Relaxed structures from a DFT study of Cu on Mg's site in Mg3CdTe4 (P-43m)

They can include metastable forms and reference structures, such as a clean host or a free molecule. Learned potentials proposed many of the starting structures, and made any amorphous part.

A periodic cell (Cd6CuMg17Te24, charge +2, net moment 3 μB), relaxed in HSE06:
48
Lattice="6.4584 -6.4584 6.4584 6.4584 -6.4584 -6.4584 6.4584 12.9167 0" pbc="T T T"
Te 8.091 1.628 -4.79
Te 11.289 4.826 -4.787
Te 8.021 -4.702 -4.688
Mg 9.728 -0.016 -3.278
Mg 9.654 6.473 -3.272
Mg 9.706 -6.471 -3.195
Cu 6.455 -3.233 -3.233
Mg 12.934 3.201 -3.231
Te 4.891 -4.69 -1.77
Te 8.03 -1.776 -1.781
Te 11.272 -11.261 -1.627
Te 8.103 -8.098 -1.627
Te 11.325 -4.895 -1.595
Te 14.566 -1.652 -1.633
Te 4.82 1.635 -1.626
Te 11.284 1.605 -1.643
Te 8.099 4.84 -1.647
Cd 13 -6.509 0.046
Cd 6.482 -6.437 -0.043
Mg 9.711 -3.286 -0.02
Mg 3.209 -3.179 -0.018
Mg 16.151 -3.234 0.017
Cd 6.44 -0.034 -0.044
Cd 12.924 -0.021 -0.021
Cd 19.299 0.038 0.045
Mg 9.691 3.225 -0.033
Mg 16.129 3.192 0.027
Mg 3.253 3.26 0.024
Cd 6.463 6.465 -0.021
Te 8.096 -4.835 1.614
Te 4.823 -1.63 1.618
Te 11.264 -1.643 1.602
Te 8.118 1.571 1.568
Te 11.262 4.88 1.57
Te 8.113 8.094 1.604
Te 14.492 1.663 1.659
Te 4.887 4.787 1.659
Te 11.351 -8.211 1.767
Mg 6.461 -3.232 3.224
Mg 12.903 -3.208 3.224
Mg 9.706 -0.005 3.227
Mg 6.515 3.153 3.235
Mg 12.86 3.296 3.234
Mg 9.676 6.46 3.226
Mg 9.672 -6.448 3.265
Te 8.11 -1.662 4.828
Te 11.278 1.642 4.829
Te 8.052 -8.031 4.86

A periodic cell (Cd6CuMg17Te24, charge +3, net moment 2 μB), relaxed in DD-RSH-CAM:
48
Lattice="6.4584 -6.4584 6.4584 6.4584 -6.4584 -6.4584 6.4584 12.9167 0" pbc="T T T"
Te 8.074 1.635 -4.77
Te 11.188 4.796 -4.688
Te 8.363 -4.337 -4.281
Mg 9.925 0.117 -3.494
Cu 5.996 -3.225 -3.247
Mg 12.927 3.231 -3.181
Mg 9.556 6.503 -3.207
Mg 9.821 -6.508 -2.996
Te 8.538 -2.256 -2.455
Te 4.744 1.606 -1.666
Te 11.228 -11.164 -1.648
Te 11.541 -4.918 -1.588
Te 14.639 -1.575 -1.591
Te 11.29 1.59 -1.645
Te 8.002 4.743 -1.601
Te 14.514 4.854 -1.606
Te 11.171 8.144 -1.643
Mg 9.829 -3.419 -0.07
Cd 6.556 6.697 -0.107
Mg 3.162 -3.159 0.005
Mg 16.105 -3.236 0.049
Cd 12.905 -0.044 0.013
Mg 9.735 3.226 -0.027
Mg 16.033 3.224 0.039
Mg 3.31 3.308 -0.04
Cd 12.859 6.485 -0.024
Cd 12.998 -6.598 0.144
Cd 6.105 0.367 0.384
Te 8.05 -4.765 1.546
Te 11.21 -1.682 1.568
Te 8.218 1.596 1.625
Te 5.11 4.739 1.556
Te 11.242 4.864 1.611
Te 11.148 -8.085 1.696
Te 4.77 -1.648 1.688
Te 14.462 1.637 1.656
Te 8.105 8.159 1.661
Mg 9.524 -6.408 3.212
Mg 6.504 -3.213 3.227
Mg 12.815 -3.24 3.195
Mg 12.857 3.262 3.201
Mg 9.692 6.505 3.21
Mg 9.713 -0.081 3.257
Mg 6.707 3.175 3.328
Te 11.215 1.672 4.81
Te 14.475 4.861 4.842
Te 8.11 -1.67 4.859
Cd 12.42 6.147 6.17

A periodic cell (Cd6CuMg17Te24, charge +2, net moment 3 μB), relaxed in DD-RSH-CAM:
48
Lattice="6.4584 -6.4584 6.4584 6.4584 -6.4584 -6.4584 6.4584 12.9167 0" pbc="T T T"
Te 11.344 -1.676 -4.794
Te 8.097 1.637 -4.788
Te 11.283 4.818 -4.784
Te 8.058 -4.708 -4.692
Mg 9.735 -0.007 -3.284
Mg 9.646 6.464 -3.277
Mg 9.716 -6.478 -3.189
Cu 6.454 -3.234 -3.236
Mg 12.933 3.202 -3.231
Te 4.856 -4.695 -1.766
Te 8.064 -1.774 -1.778
Te 11.265 -11.259 -1.635
Te 8.107 -8.104 -1.633
Te 11.325 -4.89 -1.598
Te 14.569 -1.657 -1.636
Te 4.819 1.641 -1.632
Te 11.282 1.612 -1.645
Te 8.1 4.833 -1.648
Cd 13.007 -6.506 0.044
Cd 6.482 -6.44 -0.041
Mg 9.719 -3.29 -0.013
Mg 3.2 -3.176 -0.011
Mg 16.151 -3.234 0.015
Cd 6.439 -0.031 -0.043
Cd 12.924 -0.022 -0.023
Cd 19.293 0.036 0.044
Mg 9.691 3.225 -0.032
Mg 16.121 3.185 0.019
Mg 3.261 3.266 0.017
Cd 6.462 6.466 -0.022
Te 8.098 -4.828 1.619
Te 4.82 -1.637 1.623
Te 11.263 -1.645 1.609
Te 8.122 1.576 1.572
Te 11.257 4.875 1.574
Te 8.114 8.096 1.612
Te 14.493 1.667 1.665
Te 11.316 -8.204 1.761
Mg 6.46 -3.232 3.226
Mg 12.905 -3.209 3.223
Mg 9.707 -0.002 3.227
Mg 6.518 3.153 3.235
Mg 12.857 3.296 3.235
Mg 9.675 6.457 3.226
Mg 9.664 -6.441 3.271
Te 8.117 -1.665 4.821
Te 11.273 1.646 4.825
Te 8.054 -8.034 4.858

A periodic cell (Cd6CuMg17Te24, charge +1, net moment 2 μB), relaxed in DD-RSH-CAM:
48
Lattice="6.4584 -6.4584 6.4584 6.4584 -6.4584 -6.4584 6.4584 12.9167 0" pbc="T T T"
Cd 6.426 -6.416 -6.413
Te 8.1 1.627 -4.787
Te 11.281 4.827 -4.785
Te 8.093 -4.801 -4.713
Cu 6.462 -3.236 -3.306
Mg 9.728 -0.03 -3.265
Mg 9.652 6.484 -3.264
Mg 9.73 -6.489 -3.193
Mg 12.937 3.209 -3.226
Te 4.861 -4.749 -1.729
Te 8.061 -1.716 -1.733
Te 11.266 -11.26 -1.616
Te 8.107 -8.107 -1.63
Te 11.331 -4.878 -1.601
Te 14.569 -1.654 -1.641
Te 4.818 1.643 -1.629
Te 11.278 1.613 -1.646
Te 8.102 4.833 -1.65
Cd 6.469 -6.424 -0.063
Cd 6.457 -0.048 -0.067
Cd 12.956 -6.514 0.05
Mg 9.698 -3.272 -0.037
Mg 3.219 -3.194 -0.034
Mg 16.151 -3.233 0.01
Cd 12.92 -0.019 -0.013
Mg 3.249 3.221 0.032
Mg 9.69 3.224 -0.024
Mg 16.134 3.232 0.034
Cd 6.465 6.465 -0.012
Te 8.087 -4.821 1.622
Te 11.26 -1.654 1.607
Te 4.83 -1.64 1.623
Te 8.109 1.588 1.589
Te 14.502 1.663 1.643
Te 4.877 4.787 1.646
Te 11.269 4.865 1.59
Te 8.116 8.105 1.614
Te 11.284 -8.123 1.752
Mg 6.459 -3.231 3.233
Mg 12.898 -3.214 3.225
Mg 9.697 -0.01 3.223
Mg 6.5 3.163 3.236
Mg 12.876 3.285 3.232
Mg 9.685 6.464 3.227
Mg 9.647 -6.429 3.265
Te 8.115 -1.662 4.841
Te 11.273 1.642 4.82
Te 8.049 -8.047 4.851

A periodic cell (Cd6CuMg17Te24, net moment 1 μB), relaxed in DD-RSH-CAM:
48
Lattice="6.4584 -6.4584 6.4584 6.4584 -6.4584 -6.4584 6.4584 12.9167 0" pbc="T T T"
Cd 6.458 -6.431 -6.39
Te 11.317 -1.639 -4.805
Te 8.092 1.662 -4.809
Te 11.288 4.791 -4.805
Te 8.075 -4.806 -4.704
Mg 9.713 0.021 -3.253
Mg 9.666 6.433 -3.251
Mg 9.728 -6.499 -3.213
Cu 6.459 -3.232 -3.232
Mg 12.96 3.211 -3.229
Te 4.848 -4.799 -1.746
Te 8.074 -1.666 -1.749
Te 14.569 -1.643 -1.653
Te 11.288 -11.271 -1.608
Te 8.141 -8.132 -1.613
Te 11.319 -4.865 -1.616
Te 11.296 1.637 -1.638
Te 4.784 1.667 -1.61
Te 8.083 4.81 -1.643
Cd 6.46 -6.44 -0.079
Mg 3.251 -3.222 -0.067
Mg 9.667 -3.245 -0.069
Cd 6.467 -0.026 -0.077
Mg 16.151 -3.234 -0.008
Cd 12.918 -0.021 -0.008
Mg 9.689 3.225 -0.003
Cd 6.466 6.465 -0.008
Mg 9.717 -9.701 0.074
Cd 12.925 -6.499 0.07
Mg 3.206 3.237 0.074
Te 8.081 -4.814 1.6
Te 4.838 -1.649 1.6
Te 11.243 -1.65 1.597
Te 8.098 1.598 1.6
Te 11.28 4.856 1.597
Te 8.134 8.101 1.603
Te 14.521 1.631 1.652
Te 11.303 -8.117 1.756
Mg 9.653 -6.421 3.246
Mg 6.459 -3.232 3.231
Mg 12.874 -3.218 3.222
Mg 9.677 -0.019 3.227
Mg 6.485 3.186 3.228
Mg 12.892 3.265 3.222
Mg 9.704 6.471 3.228
Te 8.062 -8.06 4.837
Te 8.093 -1.652 4.848
Te 11.273 1.632 4.805

A periodic cell (Cd6CuMg17Te24, charge -1), relaxed in DD-RSH-CAM:
48
Lattice="6.4584 -6.4584 6.4584 6.4584 -6.4584 -6.4584 6.4584 12.9167 0" pbc="T T T"
Cd 6.523 -6.413 -6.416
Te 11.277 -1.64 -4.824
Te 8.091 1.629 -4.823
Te 11.29 4.823 -4.825
Te 8.037 -4.752 -4.746
Mg 9.65 -6.427 -3.261
Cu 6.461 -3.23 -3.229
Mg 9.645 -0.042 -3.202
Mg 12.929 3.23 -3.23
Mg 9.74 6.496 -3.202
Te 4.887 -4.753 -1.707
Te 8.04 -1.712 -1.708
Te 8.106 4.824 -1.652
Te 8.11 -8.105 -1.63
Te 11.278 -4.835 -1.627
Te 1.645 -1.632 -1.631
Te 14.555 -1.647 -1.645
Te 4.814 1.636 -1.628
Te 11.276 1.626 -1.648
Te 17.742 1.63 -1.63
Cd 6.432 -6.409 -0.06
Cd 6.491 -0.062 -0.059
Mg 9.734 -9.653 0.036
Cd 12.863 -6.513 0.044
Mg 3.279 -3.254 -0.041
Mg 9.642 -3.214 -0.039
Mg 16.148 -3.232 0.012
Cd 12.92 -0.001 0.003
Mg 3.188 3.188 0.034
Mg 9.689 3.226 -0.002
Cd 6.463 6.447 -0.001
Te 8.101 -4.834 1.639
Te 4.815 -1.631 1.638
Te 11.27 -1.645 1.626
Te 8.088 1.626 1.619
Te 14.562 1.634 1.636
Te 11.288 4.828 1.62
Te 8.11 8.095 1.625
Te 11.343 -8.169 1.714
Mg 9.727 -6.494 3.197
Mg 6.458 -3.232 3.223
Mg 12.907 -3.239 3.229
Mg 9.679 -0.005 3.224
Mg 6.445 3.208 3.226
Mg 12.93 3.243 3.225
Mg 9.699 6.458 3.226
Te 8.096 -1.638 4.826
Te 11.282 1.638 4.814

A periodic cell (Cd6CuMg17Te24, charge +3), relaxed in DD-RSH-CAM with forces of up to 0.11 eV/Å left:
48
Lattice="6.4584 -6.4584 6.4584 6.4584 -6.4584 -6.4584 6.4584 12.9167 0" pbc="T T T"
Te 11.346 -1.682 -4.782
Te 8.074 1.639 -4.76
Te 11.278 4.808 -4.755
Te 8.093 -4.783 -4.597
Cu 6.46 -3.244 -3.37
Mg 9.765 0.013 -3.293
Mg 9.589 6.438 -3.289
Mg 9.773 -6.57 -3.218
Mg 12.958 3.191 -3.225
Te 4.86 -4.687 -1.861
Te 8.031 -1.768 -1.859
Te 11.262 -11.239 -1.588
Te 8.131 -8.121 -1.625
Te 11.316 -4.945 -1.602
Te 14.557 -1.66 -1.643
Te 11.285 1.621 -1.639
Te 4.772 1.654 -1.62
Te 8.069 4.817 -1.644
Cd 6.47 -6.428 -0.132
Mg 9.692 -3.306 -0.093
Mg 3.2 -3.168 -0.097
Cd 6.435 -0.048 -0.132
Mg 16.136 -3.241 0.012
Cd 12.91 -0.029 -0.007
Mg 9.674 3.22 -0.031
Cd 6.453 6.465 -0.007
Cd 12.995 -6.516 0.076
Cd 19.277 0.024 0.063
Mg 3.25 3.247 0.07
Mg 16.113 3.194 0.077
Te 8.043 -4.805 1.564
Te 4.856 -1.674 1.562
Te 11.211 -1.675 1.576
Te 8.098 1.546 1.567
Te 11.253 4.903 1.557
Te 8.138 8.121 1.581
Te 14.465 1.662 1.669
Te 11.261 -8.152 1.885
Mg 6.448 -3.238 3.215
Mg 12.849 -3.207 3.228
Mg 9.692 -0.027 3.232
Mg 6.498 3.125 3.249
Mg 12.844 3.311 3.235
Mg 9.662 6.473 3.226
Mg 9.584 -6.364 3.263
Te 8.026 -8.002 4.847
Te 11.262 1.64 4.82
Te 8.092 -1.694 4.868

A periodic cell (Cd6CuMg17Te24, charge +2, net moment 1 μB), relaxed in DD-RSH-CAM:
48
Lattice="6.4584 -6.4584 6.4584 6.4584 -6.4584 -6.4584 6.4584 12.9167 0" pbc="T T T"
Cd 12.84 6.515 -6.386
Te 11.352 -1.676 -4.785
Te 8.103 1.629 -4.779
Te 11.279 4.822 -4.776
Te 8.103 -4.712 -4.668
Cu 6.465 -3.236 -3.287
Mg 9.742 -0.006 -3.272
Mg 9.642 6.47 -3.272
Mg 9.737 -6.487 -3.201
Mg 12.928 3.208 -3.221
Te 4.836 -4.662 -1.799
Te 8.087 -1.798 -1.791
Te 11.261 -11.251 -1.62
Te 8.111 -8.096 -1.637
Te 11.344 -4.912 -1.585
Te 14.571 -1.659 -1.637
Te 4.82 1.639 -1.639
Te 11.282 1.611 -1.636
Te 8.097 4.832 -1.646
Cd 6.47 -6.417 -0.086
Cd 6.448 -0.053 -0.085
Mg 9.728 -3.294 -0.034
Mg 3.193 -3.174 -0.03
Mg 16.15 -3.233 0.021
Cd 12.922 -0.022 -0.021
Mg 3.278 3.25 0.023
Mg 9.689 3.224 -0.031
Mg 16.107 3.2 0.028
Cd 6.468 6.468 -0.019
Cd 13.002 -6.528 0.072
Te 8.084 -4.816 1.607
Te 11.257 -1.653 1.614
Te 4.832 -1.648 1.613
Te 8.114 1.564 1.563
Te 11.262 4.89 1.563
Te 8.115 8.104 1.621
Te 14.482 1.664 1.668
Te 11.27 -8.206 1.794
Mg 6.459 -3.232 3.228
Mg 12.906 -3.213 3.222
Mg 9.701 -0.002 3.227
Mg 6.518 3.139 3.242
Mg 12.856 3.305 3.235
Mg 9.681 6.461 3.231
Mg 9.639 -6.43 3.263
Te 8.119 -1.677 4.84
Te 11.272 1.645 4.83
Te 8.037 -8.016 4.87

A periodic cell (Cd6CuMg17Te24, charge +2, net moment 1 μB), relaxed in DD-RSH-CAM with forces of up to 0.13 eV/Å left:
48
Lattice="6.4584 -6.4584 6.4584 6.4584 -6.4584 -6.4584 6.4584 12.9167 0" pbc="T T T"
Te 8.102 1.626 -4.763
Te 11.282 4.831 -4.761
Te 8.129 -4.758 -4.672
Cu 6.482 -3.23 -3.258
Mg 9.766 -0.008 -3.273
Mg 9.609 6.459 -3.271
Mg 9.763 -6.519 -3.195
Mg 12.936 3.192 -3.229
Te 4.801 -4.726 -1.774
Te 8.118 -1.719 -1.764
Te 11.268 -11.239 -1.616
Te 8.095 -8.094 -1.644
Te 11.332 -4.91 -1.585
Te 14.573 -1.663 -1.642
Te 4.826 1.628 -1.645
Te 11.29 1.619 -1.638
Te 8.091 4.827 -1.644
Cd 6.482 -6.434 -0.056
Cd 6.448 -0.044 -0.066
Cd 13.023 -6.505 0.041
Mg 9.724 -3.274 -0.026
Mg 3.193 -3.182 -0.016
Mg 16.15 -3.235 0.014
Cd 12.918 -0.028 -0.013
Cd 19.288 0.034 0.037
Mg 3.285 3.245 0.011
Mg 9.683 3.222 -0.033
Mg 16.099 3.204 0.024
Cd 6.467 6.468 -0.015
Te 8.072 -4.803 1.596
Te 4.844 -1.654 1.598
Te 11.259 -1.653 1.609
Te 8.117 1.568 1.577
Te 14.482 1.664 1.645
Te 11.254 4.885 1.572
Te 8.115 8.104 1.611
Te 4.894 4.781 1.652
Te 11.249 -8.16 1.789
Mg 6.457 -3.228 3.224
Mg 12.898 -3.202 3.225
Mg 9.704 -0.011 3.228
Mg 6.513 3.152 3.239
Mg 12.862 3.293 3.232
Mg 9.674 6.468 3.232
Mg 9.616 -6.402 3.269
Te 8.116 -1.686 4.836
Te 11.27 1.652 4.818
Te 8.043 -8.023 4.863

A periodic cell (Cd6CuMg17Te24, charge +1, atomic moments summing to 1.3 μB), relaxed in r2SCAN+rVV10:
48
Lattice="6.4584 -6.4584 6.4584 6.4584 -6.4584 -6.4584 6.4584 12.9167 0" pbc="T T T"
Cd 6.428 -6.399 -6.388
Te 8.096 1.622 -4.794
Te 11.284 4.836 -4.792
Te 8.055 -4.739 -4.669
Cu 6.457 -3.239 -3.315
Mg 9.703 -0.047 -3.264
Mg 9.677 6.503 -3.259
Mg 9.718 -6.478 -3.216
Mg 12.933 3.213 -3.231
Te 4.9 -4.678 -1.766
Te 8.016 -1.784 -1.778
Te 11.273 1.604 -1.654
Te 8.109 4.845 -1.659
Te 11.282 -11.256 -1.605
Te 8.113 -8.098 -1.623
Te 11.321 -4.891 -1.596
Te 14.571 -1.651 -1.642
Te 4.811 1.635 -1.62
Cd 6.469 -6.401 -0.077
Cd 6.456 -0.068 -0.08
Mg 9.685 -3.271 -0.04
Mg 3.234 -3.193 -0.036
Mg 16.153 -3.234 0.016
Cd 12.921 -0.017 -0.01
Mg 3.235 3.223 0.049
Mg 9.688 3.225 -0.028
Cd 6.465 6.46 -0.006
Mg 9.69 -9.69 0.051
Cd 12.956 -6.532 0.076
Te 8.085 -4.822 1.617
Te 11.256 -1.657 1.603
Te 4.837 -1.638 1.615
Te 8.103 1.572 1.58
Te 14.509 1.659 1.643
Te 4.868 4.789 1.648
Te 11.276 4.88 1.576
Te 8.12 8.11 1.604
Te 11.32 -8.18 1.798
Mg 9.661 -6.44 3.25
Mg 6.459 -3.231 3.229
Mg 12.902 -3.22 3.226
Mg 9.691 -0.023 3.233
Mg 6.495 3.168 3.233
Mg 12.881 3.281 3.229
Mg 9.689 6.477 3.231
Te 11.277 1.638 4.819
Te 8.058 -8.038 4.858
Te 8.1 -1.67 4.852
